Calculated properties

With ωB97X-D3(BJ), we obtain for the product-side complex in the gas-phase protolytic ligand exchange GaF3 + HCl → GaClF2 + HF (calculated as a singlet) an entropy minus the summed entropies of the isolated reactants, all at 1 bar and 298 K of -112.0 J/(mol K) and a Hirshfeld charge of the first reactant fragment of -0.06 e.

With HSE06-D3(BJ)//r²SCAN+rVV10, we obtain for the reaction Ga (second layer) + Ge (top layer) → Ga (top layer) + Ge (second layer) (direct exchange between the top two layers; the two bonded atoms swap places directly, with no adatom or vacancy to help) on clean Si(001)-2x1, Ge top layer (slab model with a 2.36 nm² lateral cell) (remark: not checked against measurements; its electronic state is in doubt) an E_a from an intermediate of 1.09 eV and a reverse activation energy of 1.43 eV.